{"compound": "CdSnBiSb", "space_group": "No. 24", "method": "HSE", "theoretical band gap [eV]": 0.00}
{"compound": "LuCu2Si2", "space_group": "I4/mmm", "system": "(100) surface, 5.8 Å film", "method": "HSE", "theoretical band gap [eV]": 0.00, "experimental value": "bulk LuCu2Si2 (I4/mmm): band gap 0 eV (a metal, no gap)"}
{"compound": "FeCo4Ni8", "space_group": "C2/m", "system": "(100) surface, 11.6 Å film", "method": "LDA", "theoretical band gap [eV]": 0.00}
{"compound": "ordered Na0.75Li0.25BeSb", "space_group": "No. 107", "method": "DD-RSH-CAM", "theoretical band gap [eV]": 1.13}
{"compound": "CuSnSbSe3", "space_group": "P21/m", "system": "(010) surface, 4.0 Å film", "method": "HSE", "theoretical band gap [eV]": 1.39}
{"compound": "CaLaCuGa", "space_group": "No. 216", "system": "(110) surface plane, 10.2 Å slab", "method": "GGA-PBEsol", "theoretical band gap [eV]": 0.00}
{"compound": "Rb2PdH4", "space_group": "No. 139", "system": "(100) surface plane, 15.0 Å slab", "method": "AM05", "theoretical band gap [eV]": 2.53}
{"compound": "Al2C", "space_group": "No. 164", "system": "(11-20) surface plane, 7.7 Å slab", "method": "HSE", "theoretical band gap [eV]": 0.00}
{"compound": "zircon-type LuVO4", "space_group": "I41/amd", "method": "HSE", "theoretical band gap [eV]": 4.57, "experimental value": "band gap 3.8 eV (single crystal)"}
{"compound": "KYO2", "space_group": "No. 194", "system": "(11-20) surface plane, 5.1 Å slab", "method": "N12-SX", "theoretical band gap [eV]": 2.54}
{"compound": "Na2TlAs", "space_group": "No. 11", "method": "GGA-PBEsol", "theoretical band gap [eV]": 0.00}
{"compound": "Sb8Te3", "space_group": "No. 12", "method": "r2SCAN-L", "theoretical band gap [eV]": 0.00}
{"compound": "Ti4Co3", "space_group": "No. 176", "method": "optB86b-vdW", "theoretical band gap [eV]": 0.00}
{"compound": "ZrSn2Se6", "space_group": "No. 162", "system": "two-dimensional structure, 2 layers thick", "method": "HSE06+D3", "theoretical band gap [eV]": 1.07}
{"compound": "Ta2AgF12", "space_group": "No. 2", "method": "HSE12s", "theoretical band gap [eV]": 0.00}
{"compound": "Ag2GeTe3", "space_group": "Cc", "system": "(010) surface, 20.0 Å film", "method": "r2SCAN+rVV10", "theoretical band gap [eV]": 0.33, "experimental value": "bulk Ag2GeTe3 (phase not stated): band gap 0.25 eV (electrical)"}
{"compound": "FrCrSe2", "space_group": "No. 166", "method": "r2SCAN+SOC", "theoretical band gap [eV]": 0.94}
{"compound": "In6Ga2PtO8", "space_group": "No. 225", "method": "HSE", "theoretical band gap [eV]": 1.60}
{"compound": "Ru2Co", "space_group": "No. 164", "system": "(0001) surface plane, 6.3 Å slab", "method": "LDA", "theoretical band gap [eV]": 0.00}
{"compound": "TiPt2", "space_group": "No. 71", "system": "(010) surface plane, 7.5 Å slab", "method": "HSE", "theoretical band gap [eV]": 0.00}
{"compound": "ThIrSi3", "space_group": "No. 107", "system": "(100) surface plane, 6.4 Å slab", "method": "HSE", "theoretical band gap [eV]": 0.00, "experimental value": "bulk ThIrSi3 (tI10, I4mm): band gap 0 eV (a metal, no gap)"}
{"compound": "Ca2PdAu", "space_group": "No. 225", "system": "(110) surface plane, 10.0 Å slab", "method": "HSE", "theoretical band gap [eV]": 0.00}
{"compound": "KFeMo2O8", "space_group": "P-3m1", "system": "(10-10) surface, 4.9 Å film", "method": "LDA+U", "theoretical band gap [eV]": 0.00}
{"compound": "ordered Hf0.75Zr0.25MnRhGe", "space_group": "No. 215", "method": "LC-ωPBE", "theoretical band gap [eV]": 4.86}